Calculated properties

compound, symmetry, case, theory, remark, result
CaMgO2, R-3m, "neutral magnesium-site vacancy, periodic cell with 28 atoms", PBEsol, -, average outward displacement of the defect's nearest neighbors 0.201 Å; maximum host-atom displacement Δr_max 0.215 Å
NiCo2Fe, I-4m2, "neutral iron-site vacancy, periodic cell with 32 atoms", PBEsol, doubtful, average outward displacement of the defect's nearest neighbors -0.036 Å; maximum host-atom displacement Δr_max 0.060 Å
lithium oxide (Li2O), R-3m, "neutral oxygen-site vacancy, 24-atom supercell at +1.6% (111) epitaxial strain", PBEsol, -, average outward displacement of the defect's nearest neighbors 0.071 Å; maximum host-atom displacement Δr_max 0.075 Å
β-WB, Cmcm, "neutral W vacancy, 28-atom cell", PBEsol, -, average outward displacement of the defect's nearest neighbors -0.065 Å; maximum host-atom displacement Δr_max 0.087 Å
Pd2PtIrSi4, Pm, "neutral iridium-site vacancy, periodic cell with 32 atoms", r2SCAN, -, average outward displacement of the defect's nearest neighbors -0.069 Å; maximum host-atom displacement Δr_max 0.189 Å
zinc indium selenide (ZnIn2Se4), I-4, "neutral indium-site vacancy (site 1 of 2), periodic cell with 35 atoms", PBEsol, -, average outward displacement of the defect's nearest neighbors -0.539 Å; maximum host-atom displacement Δr_max 1.369 Å
WSSe, Pm, "neutral sulfur-site vacancy (site 2 of 4), periodic cell with 24 atoms", r2SCAN+D3(BJ), -, average outward displacement of the defect's nearest neighbors -0.053 Å; maximum host-atom displacement Δr_max 0.087 Å
rhombohedral tungsten disulfide, -, "neutral sulfur-site vacancy (site 2 of 2), periodic cell with 36 atoms", PBE+D3(BJ), -, average outward displacement of the defect's nearest neighbors -0.024 Å; maximum host-atom displacement Δr_max 0.086 Å
NbHf3O8, Pmm2, "neutral hafnium-site vacancy (site 1 of 2), periodic cell with 24 atoms", PBEsol, -, average outward displacement of the defect's nearest neighbors 0.162 Å; maximum host-atom displacement Δr_max 0.536 Å
ordered AlP0.5Sb0.5, R3m, "neutral phosphorus-site vacancy, periodic cell with 28 atoms", PBE, -, average outward displacement of the defect's nearest neighbors -0.452 Å
ZrHf3C2N2, Pm, "neutral nitrogen-site vacancy (next to 4 Hf and 2 Zr), periodic cell with 32 atoms", PBEsol, -, average outward displacement of the defect's nearest neighbors 0.061 Å; maximum host-atom displacement Δr_max 0.080 Å
NbTaLi2O6, R3, "neutral antisite tantalum on the niobium sublattice, periodic cell with 40 atoms", PBE, -, average outward displacement of the defect's nearest neighbors 0.001 Å; maximum host-atom displacement Δr_max 0.040 Å